We ran GGA-PBEsol on Sc3BN4 (Pm) and found that its reciprocal of the direction-averaged inverse hole effective mass is 0.938 m₀.